First-principles data

Crystal & Space group & Theory & Volume [Å³/atom] \\
\hline
ThIrSi3 & I4mm, #107 & PET-OMat-S (machine-learned potential) & 17.8 \\
Ni2Al & Pnma, #62 & DFT-HSE06 & 11.2 \\